crystal	functional	remark	result
Au2Bi on top of 6H-SiC(000-1)	r2SCAN with HSE06 band edges	this method failed its lab check	electron barrier 0.89 eV; hole barrier 2.02 eV
cubic PdSb2(100) on top of cubic Si(111)	r2SCAN+rVV10	-	shortest distance across 2.49 Å
Pm-3m HoTl(110) on F-43m BP(110)	r2SCAN+rVV10 with HSE06 band edges	this method failed a lab check: a barrier's change between two metals on one substrate; 4f levels left out	electron barrier 1.27 eV; hole barrier 0.68 eV
P42/n Hf3Ge(100) on P4/nmm CaHCl(001)	r2SCAN+rVV10	this method failed a lab check: work of separation	work of separation 0.77 J/m²
Zr0.6Hf0.4O2 in contact with 4H-SiC	r2SCAN with hybrid band edges	a learned potential made the glass; this method failed a lab check: barrier for electrons	electron barrier 0.509 eV
tetragonal W2B(001) on top of orthorhombic BaB2Se6(001)	r2SCAN+rVV10	this method failed a lab check: work of separation	work of separation 2.72 J/m²
Pt(001) on WSi2(001)	r2SCAN+rVV10	this method failed its lab check	work of separation 5.26 J/m²; work of adhesion (at most twice the metal's surface energy) 5.00 J/m²; contact angle 0 degrees
rhombohedral AlF3(10-14) contacted by cubic CuAu3(110)	r2SCAN+rVV10 with HSE06 band edges	this method failed a lab check: a barrier's change between two metals on one substrate	electron barrier 2.97 eV; hole barrier 7.78 eV